DFT results

Calculations on P21/c Hf0.5Zr0.5O2 co-doped with 12.5% Y and 6.25% Ge on the cation sublattice, charge-compensated by vacancies on 3.12% of O sites (zero stress, one Hf13Zr13Y4Ge2O62 special quasirandom structure (SQS)) with r²SCAN (remark: not checked against measurements) yield a short lattice constant of the pseudocubic cell of 5.188 Å, a pseudocubic lattice parameter bpc, with apc ≤ bpc ≤ cpc of 5.189 Å and a maximum pseudocubic lattice parameter of 5.330 Å. Calculations on P42/nmc-phase Hf0.5Zr0.5O2 whose cation sites are 18.8% Lu and whose O sites are 4.69% vacant, the vacancies compensating the dopant (zero stress, one Hf13Zr13Lu6O61 special quasirandom structure (SQS)) with LDA (remark: not checked against measurements; nearer to cubic than to tetragonal) yield a short lattice constant of the pseudocubic cell of 5.052 Å, a pseudocubic lattice parameter bpc, with apc ≤ bpc ≤ cpc of 5.059 Å and a maximum pseudocubic lattice parameter of 5.060 Å. Calculations on tetragonal-phase ZrO2 with space group P42/nmc (εxx = εyy = +1% referred to the polar phase's (101) plane, this phase's own lowest-energy orientation) with r²SCAN (remark: not checked against measurements) yield a short lattice constant of the pseudocubic cell of 5.093 Å, a pseudocubic lattice parameter bpc, with apc ≤ bpc ≤ cpc of 5.123 Å and a maximum pseudocubic lattice parameter of 5.240 Å. Calculations on Hf0.5Zr0.5O2:Gd,Sc (antipolar Pbca, Gd = 3.12% of cations, Sc = 3.12% of cations, compensating V_O = 1.56% of O sites) (zero stress, one Hf15Zr15GdScO63 special quasirandom structure (SQS)) with GGA-PBEsol (remark: not checked against measurements) yield a short lattice constant of the pseudocubic cell of 5.014 Å, a pseudocubic lattice parameter bpc, with apc ≤ bpc ≤ cpc of 5.080 Å and a maximum pseudocubic lattice parameter of 5.238 Å. Calculations on monoclinic ZrO2, space group P21/c, with Gd on 3.12% and Nb on 3.12% of cation sites (zero stress, one Zr30GdNbO64 special quasirandom structure (SQS)) with GGA-PBEsol (remark: not checked against measurements) yield a short lattice constant of the pseudocubic cell of 5.133 Å, a pseudocubic lattice parameter bpc, with apc ≤ bpc ≤ cpc of 5.217 Å and a maximum pseudocubic lattice parameter of 5.298 Å. With HSE, we obtain for m-phase ZrO2 (P21/c), Al dopant at 6.25% of cation sites, O vacancies at 1.56% (charge-compensating) and 1.56% (uncompensated) of O sites (zero stress, one Zr30Al2O62 special quasirandom structure (SQS)) (remark: not checked against measurements) a short lattice constant of the pseudocubic cell of 5.145 Å, a pseudocubic lattice parameter bpc, with apc ≤ bpc ≤ cpc of 5.161 Å and a maximum pseudocubic lattice parameter of 5.308 Å. Calculations on vacancy-compensated Y-doped Pca2₁ Hf0.5Zr0.5O2, Y on 6.25% of cation sites and vacancies on 1.56% of O sites (+1% biaxial strain relative to the polar phase's (111) plane, lowest-energy orientation for this phase, one Hf15Zr15Y2O63 SQS cell) with r²SCAN (remark: not checked against measurements) yield a short lattice constant of the pseudocubic cell of 5.089 Å, a pseudocubic lattice parameter bpc, with apc ≤ bpc ≤ cpc of 5.126 Å and a maximum pseudocubic lattice parameter of 5.295 Å. With HSE, we obtain for tetragonal HfO2:Gd,Ta (P42/nmc, 3.12% Gd and 3.12% Ta relative to all cations) (zero stress, one Hf30GdTaO64 special quasirandom structure (SQS)) (remark: not checked against measurements; the tetragonal cell is distorted, and is tetragonal only on average) a short lattice constant of the pseudocubic cell of 5.080 Å, a pseudocubic lattice parameter bpc, with apc ≤ bpc ≤ cpc of 5.081 Å and a maximum pseudocubic lattice parameter of 5.198 Å.